Computed values

r2SCAN+rVV10 gives BaPd(010) on a WP2(021) substrate a work of interfacial separation of 1.73 J/m2, a shortest distance across the interface of 2.37 angstrom and a contact potential difference (CPD) of -3.13 eV.
r2SCAN+rVV10 gives NbSi2(0001) on a KNdS2(0001) substrate (remark: this method failed a lab check: work of separation) a work of interfacial separation of 0.28 J/m2.
r2SCAN+rVV10 predicts that the interface between Pt3Sn(111) and SrO(001) has a vertical distance across the interface of 2.59 angstrom.
r2SCAN with HSE06 band edges predicts that the interface between MoIr and diamond(100) (remark: this method failed its lab check) has an electron barrier height of 4.39 eV and a hole barrier height of 0.90 eV.
r2SCAN+rVV10 predicts that P4/nmm WO3(001) on P-43m Cu3VSe4(100) has a shortest distance across the interface of 2.01 angstrom.
r2SCAN+rVV10 with HSE06 band edges predicts that monolayer WS2 on Pt(110) (remark: this method failed a lab check: a barrier's change between two contacts, against spectra) has an electron barrier height of 0.994 eV and a hole barrier height of 1.072 eV.
r2SCAN+rVV10 predicts that Mg(OH)2(0001) on a TaC(100) substrate (remark: this method missed its lab check) has a total (electronic + ionic) out-of-plane dielectric constant of the film of 4.05.
r2SCAN+rVV10 gives Co2FeAl(110) on an AgI(110) substrate a shortest distance across the interface of 2.54 angstrom and an interface dipole potential step ΔV of 0.24 eV.
r²SCAN predicts that amorphous HfO2 with a largely disordered CdTl overlayer, with 7 O/nm² at the interface (remark: a learned potential made the glass) has a vacuum WF of the gate electrode with the dielectric removed of 4.663 eV.
r2SCAN+rVV10 predicts that AgScO2(01-12) on a tetragonal GeO2(100) substrate has a work of interfacial separation of 0.81 J/m2, a shortest distance across the interface of 1.79 angstrom and an interface dipole potential step ΔV of -1.17 eV.
r2SCAN+rVV10 gives Ni3P(100) on a SnF3(100) substrate (remark: this method failed a lab check: work of separation) a work of interfacial separation of 0.61 J/m2.
r2SCAN+rVV10 predicts that Cd(0001) on PdSi(011) (MnP structure) has a work of separation (WoS) of 1.42 J/m2, a work of adhesion (capped at twice the metal surface energy) of 0.92 J/m2, a Young–Dupré contact angle of 0 degrees and a vertical distance across the interface of 2.02 angstrom.
r2SCAN+rVV10 gives P-3m1 Cs2PtC2(11-20) on P42/mnm MgF2(101) a work of interfacial separation of 0.36 J/m2, a shortest distance across the interface of 2.78 angstrom and an interface dipole potential step ΔV of -1.36 eV.
r2SCAN+rVV10 predicts that CoAl(110) on SrO(001) (rock salt structure) (remark: this method failed a lab check: a work of adhesion's change between two substrates) has a work of separation (WoS) of 0.90 J/m2, a work of adhesion (capped at twice the metal surface energy) of 0.90 J/m2 and a Young–Dupré contact angle of 132 degrees.
HSE06 with spin–orbit coupling predicts that the junction between ZnSe and Mg0.9375Hg0.0625S, pseudomorphic on GaAs(001) has a conduction band lineup (second layer measured from the first layer) of 0.149 eV, a valence band lineup (first layer measured from the second layer) of 1.341 eV, a theoretical energy gap of the first layer of 2.318 eV and a theoretical energy gap of the second layer of 3.809 eV.
r2SCAN+rVV10 predicts that Zn(0001) on a ScRh3(111) substrate has a work of interfacial separation of 3.65 J/m2, a shortest distance across the interface of 2.57 angstrom and a contact potential difference (CPD) of 0.18 eV.
r²SCAN predicts that amorphous ZrO2 with a BeCo overlayer (remark: a learned potential made the glass) has a vacuum WF of the gate electrode with the dielectric removed of 4.265 eV and an unrelaxed W_sep of 3.356 J/m2.
HSE06 with spin–orbit coupling predicts that the junction between Zn0.9375Mg0.0625S0.0625Te0.9375 and Hg0.25Cd0.75Se0.9375Te0.0625, pseudomorphic on GaSb(001) has a conduction band lineup (second layer measured from the first layer) of -1.487 eV, a valence band lineup (first layer measured from the second layer) of 0.429 eV, a theoretical energy gap of the first layer of 1.903 eV and a theoretical energy gap of the second layer of 0.844 eV.
r2SCAN with hybrid band edges predicts that amorphous P0.6Hf0.4O1.67N0.42 deposited on GaN (remark: a learned potential made the glass; this method failed a lab check: barrier for electrons) has a conduction-band offset ΔE_c (insulator relative to the semiconductor) of 2.998 eV.
r2SCAN+rVV10 with HSE06 band edges predicts that Cm AlGa3N4(010) [wurtzite (11-20)] on Fm-3m Xe(111) has a valence band lineup (film measured from the substrate) of 1.84 eV and a conduction band lineup (film measured from the substrate) of -1.39 eV.
r2SCAN+rVV10 gives RbLuO2(0001) on a LiZnP(110) substrate a work of interfacial separation of 0.25 J/m2, a shortest distance across the interface of 3.57 angstrom and an interface dipole potential step ΔV of -1.41 eV.
r2SCAN+rVV10 predicts that Tm2O2S(0001) on an YVO4(100) substrate has a work of interfacial separation of 0.92 J/m2, a shortest distance across the interface of 2.23 angstrom and an interface dipole potential step ΔV of -0.28 eV.
r2SCAN+rVV10 predicts that CuS2(100) on a CuAl2(110) substrate has a work of interfacial separation of 2.77 J/m2, a shortest distance across the interface of 2.19 angstrom and a contact potential difference (CPD) of 0.84 eV.
r²SCAN predicts that amorphous HfO2 with a HfSb overlayer (remark: a learned potential made the glass) has a vacuum WF of the gate electrode with the dielectric removed of 3.995 eV and an unrelaxed W_sep of 1.348 J/m2.
r²SCAN gives the interface between Ti5Si3 and GaP(100) an areal energy density of the interface of 0.26 J/m2.
r2SCAN+rVV10 gives La2BiO2(101) on a cubic ZnS(110) substrate a shortest distance across the interface of 1.97 angstrom and an interface dipole potential step ΔV of -2.61 eV.
HSE gives Na (interstitial) at the boundary between the Si0.5Ge0.5 layer and the underlying Si(111) (impurity sheet density 1.95×10¹⁴ cm⁻²) (remark: the alloy is an ordered stand-in) a segregation energy from bulk Si of -0.23 eV, an E_seg (relative to bulk Si0.5Ge0.5) of -0.02 eV and a site energy inside Si0.5Ge0.5 with respect to that inside Si of -0.22 eV.
HSE06 with spin–orbit coupling predicts that the junction between GaAs and AlP0.5As0.5, pseudomorphic on GaAs(110) has a conduction band lineup (second layer measured from the first layer) of -0.063 eV, a valence band lineup (first layer measured from the second layer) of 0.757 eV, a theoretical energy gap of the first layer of 1.304 eV and a theoretical energy gap of the second layer of 1.999 eV.
r2SCAN+rVV10 with HSE06 band edges predicts that KN3(100) on an Al4C3(0001) substrate has a valence band lineup (film measured from the substrate) of -2.80 eV and a conduction band lineup (film measured from the substrate) of 0.57 eV.
r2SCAN+rVV10 predicts that CaF2(111) on a Cu(111) substrate (remark: an idealized interface; this method failed its lab check) has a relaxed-ion interfacial 1/C of -1.3 m²/F and an extra SiO₂-equivalent thickness with electronic and lattice screening of -0.5 angstrom.
r2SCAN+rVV10 gives Ag(111) on CaF2(111) (fluorite structure) a vertical distance across the interface of 2.71 angstrom.
r2SCAN+rVV10 predicts that Pnma Ni2Ge(101) on R3m InGaZnO4(11-20) (remark: this method failed a lab check: work of separation) has a work of interfacial separation of 1.50 J/m2.